amorphous In-Zn-O with In:Zn = 1:5, O atom (bonded to 1 In and 3 Zn; 3.61 Å from the defect) at an O vacancy holding two H (charge +2; as one H on metal and a hydroxyl; the missing O was bonded to 1 In and 3 Zn; nearest metals Zn at 1.9 Å, Zn at 2.2 Å, In at 2.3 Å, Zn at 2.8 Å and Zn at 3.1 Å) by LAK on r2SCAN geometries (remark: such values missed their lab check; a learned potential made the glass; the sign means little, as η is near 1) -> ¹⁷O quadrupolar coupling constant C_Q -1.10 MHz
adsorbate-free monoclinic WO₃(001) surface, ordered monolayer of the carboxylic acid C12H24O3 (R-COOH → RCOO* + H*, R = 11-hydroxyundecyl, H* on a surface anion), 1-molecule cell, 1.84 molecules/nm² by BEEF-vdW on rev-vdW-DF2 geometries (remark: this kind of calculation missed its lab check; such changes were mostly too negative; protons moved, so the layer isn't quite the equation's product) -> coating-induced vacuum level shift without band bending -1.25 eV
an isolated pair of neutral Tc and Cd atoms, lowest electronic state found, relative to the separate atoms by scalar-relativistic ωB97M-V (remark: not checked against measurements) -> interatomic potential at 0.35 Å 8225.3 eV, interatomic potential at 0.4 Å 5637.1 eV, interatomic potential at 0.45 Å 4019.5 eV, interatomic potential at 0.5 Å 2969.9 eV, interatomic potential at 0.6 Å 1702.9 eV, interatomic potential at 0.7 Å 991.3 eV
Al/Ni-terminated NiAl(110) with adsorbed NiCl by r2SCAN+rVV10//rev-vdW-DF2 (remark: the same calculation in rev-vdW-DF2 missed its lab check) -> reaction energy of formation from solid nickel, gaseous HCl and gaseous H₂ -0.39 eV
clean alpha-Al₂O₃ (0001), ordered monolayer of the sulfonic acid C6H6O3S (R-SO3H → RSO3* + H*, R = phenyl, H* on a surface anion), 2-molecule cell, 3.41 molecules/nm² by rev-vdW-DF2 (remark: this kind of calculation missed its lab check; such tilts were far too large) -> average chain tilt angle with respect to the surface normal 47 °
3C-SiC in F4̄3m, #216, beryllium-for-carbon substitution, net charge +4, off-centre Be in the optimised geometry, akin to an interstitial with an adjacent vacancy by HSE06 (partly with r2SCAN force constants) + T-matrix (remark: not checked against measurements; the defect's scattering is probably a little low; a weak resonance can come from the cell's size; from a small supercell, whose images affect the defect strongly) -> resonance frequency for phonon scattering 5.9 THz
the reaction C2H6* → C2H5* + H* on Ru(10-11) by rev-vdW-DF2 (remark: not checked against measurements) -> ΔE of reaction with adsorbates at infinite separation -0.51 eV
a rearranged form of hydroxylated hexagonal La2O3(0001), with OH, after replacing 0.8 OH per nm² by Br, 1.20 nm² cell by r2SCAN+rVV10 -> HOMO level of the slab's upper half relative to vacuum -5.08 eV, LUMO level of the upper half of the slab relative to vacuum -1.01 eV
amorphous SiO2 with 4.1 OH per nm², surface O atom (bonded to 2 Si, and to Al of the adsorbate; 2.8 Å below the adsorbate-free surface's top heavy atom) beside the adsorbed product of the step O-H* + (O)2AlCl* → (O)3Al* + HCl (earlier: AlCl3 monomer binds at O-H and loses Cl as HCl, then the grafted group loses Cl as HCl to another O-H), coverage 0.69 per nm² by r2SCAN+rVV10 (remark: one small patch, and a learned potential made the glass; the surface is metastable, as it has a lower form; the product may have lower forms) -> minimum bond distance r_min(O–Si) 1.64 angstrom, largest bond length d(O–Si) 1.69 angstrom, surface–adsorbate O–Al bond length 2.11 angstrom
the gas-phase reaction Hf(nPr)(OMe)3 → Hf(OMe)3 + nPr by PBE0-D3(BJ) -> Hf-C bond distance to the departing ligand in the reactant complex 2.223 angstrom, total Mayer-Wiberg bond order to the leaving ligand 0.81, reciprocal of the compliance constant of the bond that breaks 187 N/m, Σq_Bader over the atoms of the leaving ligand, reactant state -0.56 e, electronic bond dissociation energy without fragment relaxation 347 kJ mol⁻¹
an isolated pair of neutral Na and Te atoms, lowest electronic state found, head-on collision, by centre-of-mass energy by scalar-relativistic ωB97M-V (remark: not checked against measurements) -> internuclear separation at closest approach for E = 1000 eV 0.517 angstrom, internuclear separation at closest approach for E = 3000 eV 0.3458 angstrom
reaction Rh(EtCp)(chd)(g) + 13 (CH3)2NNH2(g) → Rh(s) + 13 CH3NCH2(g) + 13 HCN(g) + 43/2 H2(g), chd: 1,3-cyclohexadiene by ωB97M-V with measured sublimation enthalpies (remark: this method missed its lab check) -> 298 K reaction enthalpy 17.79 eV
ligand redistribution Si(CH₃)₄(g) + Zn(C₂H₅)₂(g) → Si(CH₂CH₃)(CH₃)₃(g) + Zn(C₂H₅)(CH₃)(g) by CCSD(T)//ωB97X-D3(BJ) (remark: not checked against measurements) -> enthalpy change of the reaction at 298 K -7.6 kJ mol⁻¹
disordered RuO2 layer on Ru(0001), with 3.8 OH per nm² (a model of ruthenium's native oxide), reaction OH* + H2 → H* + H2O, 1.57 nm² cell, gas at 10 Pa by transition-state theory on r2SCAN+rVV10 (remark: this method missed its lab check on barriers; one patch of a glass that a learned potential made) -> Arrhenius activation energy Ea with the adsorbed state as initial state, T = 250 °C 0.52 eV, log10(A / s⁻¹) for the reaction from the adsorbed state at 250 °C 12.2, log10 of the rate constant from the adsorbed state in s⁻¹ at 250 °C 7.2, log10(k_rev/s⁻¹) at 250 °C 2.7, log10 of the reactive sticking probability at 250 °C -6.2
Br-loss channel forming BI₂⁻ in DEA to gaseous BBrI₂ by PBE0-D3(BJ)//ωB97X-D3(BJ) (remark: not checked against measurements) -> thermochemical threshold Eth(0 K) 2.41 eV
Ir(CH₂CHCH) adsorbed on the Ir(111) surface by r2SCAN+rVV10//rev-vdW-DF2 (remark: the same calculation in rev-vdW-DF2 missed its lab check) -> reaction energy of formation from solid iridium, gaseous CH₄ and gaseous H₂ 3.88 eV
amorphous phase of In-Ga-Zn-O with 2:1:1 cation stoichiometry, Ga atom (neighbours O at 1.87, 1.89, 1.90 and 1.92 Å; nearest metal In at 3.06 Å; 1.97 Å from the defect) at an O vacancy (charge +1; the missing O was bonded to 1 In, 1 Ga and 1 Zn; nearest metals Zn at 1.7 Å, Ga at 2.0 Å, In at 2.2 Å, Ga at 2.8 Å and Zn at 3.5 Å) by LAK on r2SCAN geometries (remark: a learned potential made the glass; it may ionize in a larger cell; this form is never the stable one in HSE06) -> s contribution to the local spin moment in the PAW sphere 0.003 electrons, p-orbital spin population in the atom's PAW sphere 0.005 electrons, d component of the site-projected spin magnetisation (PAW sphere) 0.007 electrons
W in Pm3̄n, #223, F trapped at a vacancy, the lowest of the inequivalent W sites, F next to 3 W, including the vacancy's formation, F taken from F2 gas by r2SCAN meta-GGA (remark: not checked against measurements) -> heat of solution without zero-point correction 2.43 eV, zero-point-corrected energy of solution ΔE_sol 2.46 eV
*Mo(NH₂)F₆ + *H → *Mo(NH₂)F₅ + *HF over Mo/N-terminated β-phase Mo₂N(001) by RPBE//rev-vdW-DF2 (remark: this method puts whole depositions too far uphill) -> ΔE of reaction with adsorbates at infinite separation 0.42 eV
gas-phase dissociative ionization e⁻ + GaMe3(PH3) → GaMe3 + PH3⁺ + 2 e⁻ by CCSD(T)//ωB97X-D3(BJ) (remark: not checked against measurements) -> thermochemical threshold Eth(0 K) 10.10 eV
the reaction Al(C2H5)2* + TiCpCl3* → Al(C2H5)2Cl* + TiCpCl2* on Al-terminated Al3Ti(110) by harmonic transition-state theory on rev-vdW-DF2 (remark: this method missed its lab check on barriers; a lower minimum lies just before the saddle) -> log10 of the forward rate constant in s⁻¹ at 200 °C, per site at unit coverages 11.9, log10 of the forward rate constant in s⁻¹ at 300 °C, per site at unit coverages 11.7, log10 of the forward rate constant in s⁻¹ at 400 °C, per site at unit coverages 11.6
C₃H₄NS⁺ = C₃H₃NS + H⁺ in aqueous solution, ligand, in any protonation state: thiazole by ωB97M-V/SMD//B3LYP-D4 with 12 explicit outer waters plus a DLPNO-CCSD(T) correction found without them (remark: the method's mean absolute error on like measurements is 1.0 log units) -> acidity constant pK_a at 25 °C 1.5
atomic Cl adsorbate on Si-terminated t-MoSi₂(112) with 4.8 preadsorbed Si/nm², 1.24 nm² surface supercell by rev-vdW-DF2 (remark: this method missed its lab check on clean surfaces; an adsorbed state may be short-lived) -> binding energy to the surface (negative if bound) -3.74 eV, change in adsorption energy relative to the clean surface (positive = weaker binding) 0.04 eV
(100)-oriented Si₀.₅Ge₀.₅ with every surface dimer passivated as Si–OH and Ge–H, on alternate sides of the dimer row, etch step (*Ge)(*GeH)(*Si)Si(OH) + H2O(g) → (*Ge)(*GeH)Si(OH)2 + *SiH (H2O breaking the Si-Si back bond), reactant geometry at Si: r(Si–O) = 1.66, r(Si–Si) = 2.36, r(Si–Ge) = 2.40 and 2.47 Å, scissile bond 2.36 Å, A_cell = 1.22 nm² by transition-state theory on RPBE//r2SCAN+rVV10 (remark: r2SCAN+rVV10 missed its lab check on barriers; one random arrangement of the alloy) -> base-10 logarithm of the reaction rate in s⁻¹ per unoccupied site, starting from the gaseous reactant at 1 Torr and 25 °C -24.3, base-10 logarithm of the reaction rate in s⁻¹ per unoccupied site, starting from the gaseous reactant at 1 Torr and 250 °C -13.2, base-10 logarithm of the reaction rate in s⁻¹ per unoccupied site, starting from the gaseous reactant at 1 Torr and 600 °C -7.2, log₁₀ of the surface reaction rate constant k (s⁻¹) from the adsorbed state at 25 °C -16.7, log₁₀ of the surface reaction rate constant k (s⁻¹) from the adsorbed state at 250 °C -4.3
[Pt(C₂H₄NO₂)(H₂O)₂]⁺ in aqueous solution, square planar, singlet, ligand bound by 1 amine N and 1 carboxyl O; ligand, in any protonation state: glycinate by ωB97M-V/SMD//B3LYP-D4 with no outer waters -> WBI(Pt–O_carboxyl) 0.46, Wiberg bond order of the Pt–N(amine) bond 0.52, smallest Pt–O(water) Wiberg bond index (WBI) 0.29, max. WBI(Pt–OH2) 0.32
amorphous In-Ga-O with In:Ga = 1:1, H atom (neighbours Ga at 1.54 Å (which has 3 O); nearest O at 2.66 and 2.68 Å) at an O vacancy holding one H (charge -1; as H on metal; the missing O was bonded to 2 In and 1 Ga; nearest metals In at 1.8 Å, In at 2.1 Å, Ga at 2.1 Å, In at 3.7 Å and Ga at 3.7 Å) by LAK on r2SCAN geometries (remark: such values missed their lab check, which had only other elements; a learned potential made the glass; metals trap two of the electrons, and in HSE06 such forms are almost never as stable as charge +1) -> ²H quadrupolar coupling constant (C_Q) 0.086 MHz, electric-field-gradient (EFG) asymmetry η 0.08
bare (111)-oriented copper surface, O atom (in O2S; bonded to S, and to Cu of the surface; one of 2 alike) of reacted SO2Cl2 (split into O2S (on Cu) and 2 × Cl (on Cu)), surface concentration Γ = 1.14 nm⁻² by RPBE ΔSCF on r2SCAN+rVV10 geometries (remark: its lab check passed, but had no case like this; other products may be lower) -> EB(O 1s) (EF = 0, calibrated to one experimental line) 530.75 eV
prereaction complex for CH₃CH₂OH(g) + Si(NH₂)₄(g) → NH₃(g) + Si(NH₂)₃(OCH₂CH₃)(g), singlet; second reactant: a molecular model of an amino group; surface modeled: silicon nitride by ωB97X-D3(BJ) -> d(Si–O) for the bond formed by the reaction 3.58 angstrom, Mayer bond order for the silicon–oxygen bond established in the course of the reaction 0.00
SiH₃OCH(CH₂N(CH₃)₂)(CH₃)* on NiSi₂(111) (Si-terminated) by rev-vdW-DF2 (remark: some starts fell apart, so it may be short-lived) -> change in zero-point energy upon adsorption 0.04 eV, q_ads (Bader) -0.04 e, ΔWF on adsorption, 1.15 nm² per adsorbate -0.85 eV, upper end of the adsorbate's harmonic vibrational spectrum 3072 cm^-1
gas-phase reaction Cu(OiPr) → Cu(OH) + propene by ωB97M-V -> magnitude of the imaginary frequency at the transition state 1296 cm^-1, dTS(C-H), breaking bond 1.611 angstrom, dTS(O-C), breaking bond 1.593 angstrom, transition-state O-H bond length (bond being formed) 1.108 angstrom
gas-phase ion-pair formation e⁻ + TaMe4 → TaMe3⁺ + CH3⁻ + e⁻ by PBE0-D3(BJ)//ωB97X-D3(BJ) (remark: not checked against measurements; a structure keeps a stray imaginary mode) -> thermochemical threshold Eth(0 K) 9.20 eV
Al8Mo3 in C2/m, averaged over orientations, single crystal with fully diffuse surfaces by r2SCAN+SOC + a Boltzmann size-effect model (remark: not checked against measurements; its bulk resistivity comes from a calculation that missed its lab check; it has a gap in HSE06, so may be no metal) -> ρ(295 K) of a square wire, w = h = 5 nm 1390 μΩ cm, ρ(295 K) of a square wire, w = h = 10 nm 857 μΩ cm, ρ(295 K) of a square wire, w = h = 20 nm 568 μΩ cm, ρ(295 K) of a square wire, w = h = 50 nm 374 μΩ cm